Computed values

Formula; Symmetry; Case; Functional; Principal component of A(¹⁷O) with the smallest absolute value [MHz]; ¹⁷O principal hyperfine coupling constant (middle by magnitude) [MHz]; Oxygen-17 hyperfine interaction tensor eigenvalue farthest from zero [MHz]; A_iso^core(¹⁷O) [MHz]
baddeleyite-type hafnia; -; Ti interstitial defect, charge -1, spin 1/2, about C1 symmetry, nucleus: O with 4 Hf at 2.12 to 2.24 Å, 4.53 Å from the atom with the most spin; HSE06 hybrid DFT; -3.25; -3.80; -8.21; 0.72
quartz (silica); #154; Cu replacing Si, charge -2, spin 1/2, about C2 symmetry, nucleus: O with 1 Si at 1.56 Å and 1 Cu at 1.92 Å, 1.92 Å from the atom with the most spin, mean of 2 alike; HSE06 hybrid DFT; -20.0; -20.7; -40.9; 4.65